crystal	symmetry	theory	result
monoclinic Ti2Cr4Si3C3	#15	r²SCAN	DOS-weighted average of E − E_F over occupied C 2p states -4.69 eV
orthorhombic RbYAuTe3	#63	r2SCAN+rVV10	DOS-weighted average of E − E_F over occupied Te 5s states -10.58 eV; electron occupation of the 5p subshell per tellurium atom 4.6; DOS-weighted average of E − E_F over occupied Te 5p states -1.92 eV
tetragonal NiIn2SnTe	#123	r2SCAN+rVV10	DOS-weighted average of E − E_F over occupied Sn 5s states -6.96 eV; electron occupation of the 5p subshell per tin atom 2.2; DOS-weighted average of E − E_F over occupied Sn 5p states -3.35 eV; electron occupation of the 5s subshell per tellurium atom 1.8; DOS-weighted average of E − E_F over occupied Te 5s states -10.65 eV; electron occupation of the 5p subshell per tellurium atom 4.4
monoclinic Mn3Am2Sb4S12	#12	r²SCAN	DOS-weighted average of E − E_F over occupied Sb 5s states -8.57 eV; electron occupation of the 5p subshell per antimony atom 2.3; electron occupation of the 3p subshell per sulfur atom 4.7; DOS-weighted average of E − E_F over occupied S 3p states -3.24 eV
monoclinic Ge5Te6	#12	r2SCAN+rVV10	DOS-weighted average of E − E_F over occupied Te 5p states -2.82 eV
cubic InCr2S4	#227	r²SCAN	DOS-weighted average of E − E_F over occupied S 3p states -4.52 eV
monoclinic Sn6As2TeS3	#12	r2SCAN+rVV10	DOS-weighted average of E − E_F over occupied As 4p states -3.15 eV; electron occupation of the 5s subshell per tellurium atom 1.8; DOS-weighted average of E − E_F over occupied Te 5s states -11.48 eV; electron occupation of the 5p subshell per tellurium atom 4.3; DOS-weighted average of E − E_F over occupied Te 5p states -2.97 eV; electron occupation of the 3p subshell per sulfur atom 4.6
rhombohedral La2SI2	#166	r2SCAN+rVV10	DOS-weighted average of E − E_F over occupied I 5p states -4.15 eV
La4GeBiTe2	P2/m	r2SCAN+rVV10	DOS-weighted average of E − E_F over occupied Ge 4p states -1.36 eV; electron occupation of the 6s subshell per bismuth atom 1.5; DOS-weighted average of E − E_F over occupied Bi 6s states -10.76 eV; electron occupation of the 6p subshell per bismuth atom 3.6; DOS-weighted average of E − E_F over occupied Bi 6p states -2.20 eV; electron occupation of the 5s subshell per tellurium atom 1.6
rhombohedral La8GeAs3Se4	#166	r2SCAN+rVV10	DOS-weighted average of E − E_F over occupied Se 4p states -4.15 eV
orthorhombic CrUS3	#62	r²SCAN	DOS-weighted average of E − E_F over occupied S 3p states -3.95 eV
monoclinic CoInCrS3	#11	r²SCAN	DOS-weighted average of E − E_F over occupied Cr 3d states -2.72 eV; electron occupation of the 3p subshell per sulfur atom 4.6; DOS-weighted average of E − E_F over occupied S 3p states -3.80 eV
Au5Si2Te7	C2	r2SCAN+rVV10	DOS-weighted average of E − E_F over occupied Te 5p states -3.54 eV
Rb2MgGaSb2	Ibam	r2SCAN+rVV10	DOS-weighted average of E − E_F over occupied Sb 5s states -9.41 eV; electron occupation of the 5p subshell per antimony atom 4.3; DOS-weighted average of E − E_F over occupied Sb 5p states -2.54 eV
BaCu2AlS4	I222	r²SCAN	DOS-weighted average of E − E_F over occupied S 3p states -2.43 eV
tetragonal EuPdCuP2	#119	r²SCAN	DOS-weighted average of E − E_F over occupied Cu 3d states -3.48 eV; electron occupation of the 3p subshell per phosphorus atom 3.7; DOS-weighted average of E − E_F over occupied P 3p states -4.57 eV
monoclinic Li2ScPaTe4	#10	r2SCAN+rVV10	DOS-weighted average of E − E_F over occupied Te 5s states -11.70 eV; electron occupation of the 5p subshell per tellurium atom 4.7; DOS-weighted average of E − E_F over occupied Te 5p states -3.34 eV
Sr3Y3ScTe8	R-3m	r2SCAN+rVV10	DOS-weighted average of E − E_F over occupied Te 5p states -3.78 eV
monoclinic Ba2In2Sn2As	#12	r²SCAN	DOS-weighted average of E − E_F over occupied As 4p states -2.01 eV
rhombohedral HgGaSbTe	#160	r2SCAN+rVV10	DOS-weighted average of E − E_F over occupied Te 5p states -2.73 eV
rhombohedral Ta3VMoSe10	#160	r2SCAN+rVV10	DOS-weighted average of E − E_F over occupied Se 4p states -3.20 eV
EuCuBi	P63/mmc	r2SCAN+rVV10	DOS-weighted average of E − E_F over occupied Bi 6s states -11.53 eV; electron occupation of the 6p subshell per bismuth atom 3.9; DOS-weighted average of E − E_F over occupied Bi 6p states -2.99 eV
monoclinic Ta2PdSe2S4	#12	r2SCAN+rVV10	DOS-weighted average of E − E_F over occupied S 3p states -3.70 eV
hexagonal Sc4MgSnC2	#187	r²SCAN	DOS-weighted average of E − E_F over occupied C 2p states -2.24 eV
U2W2C3	C2/m	r²SCAN	DOS-weighted average of E − E_F over occupied C 2p states -3.91 eV
trigonal La3PS2	#164	r2SCAN+rVV10	DOS-weighted average of E − E_F over occupied S 3p states -4.55 eV
monoclinic Y4SbPSe2	#10	r2SCAN+rVV10	DOS-weighted average of E − E_F over occupied P 3p states -3.39 eV; electron occupation of the 4p subshell per selenium atom 4.7; DOS-weighted average of E − E_F over occupied Se 4p states -4.82 eV
orthorhombic ordered YTe0.75Se0.25	#65	r2SCAN+rVV10	DOS-weighted average of E − E_F over occupied Se 4p states -5.42 eV
trigonal Ta2WTe2Se4	#156	r2SCAN+rVV10	DOS-weighted average of E − E_F over occupied Te 5p states -3.11 eV; electron occupation of the 4p subshell per selenium atom 4.4; DOS-weighted average of E − E_F over occupied Se 4p states -3.19 eV
RbTaTe3	P63/mmc	r2SCAN+rVV10	DOS-weighted average of E − E_F over occupied Te 5p states -2.53 eV
tetragonal Y5CTe4	#79	r2SCAN+rVV10	DOS-weighted average of E − E_F over occupied Te 5p states -4.26 eV
La2AgSnSe5	Cmc21	r2SCAN+rVV10	DOS-weighted average of E − E_F over occupied Sn 5s states -6.33 eV; electron occupation of the 5p subshell per tin atom 1.8; electron occupation of the 4p subshell per selenium atom 4.6; DOS-weighted average of E − E_F over occupied Se 4p states -2.95 eV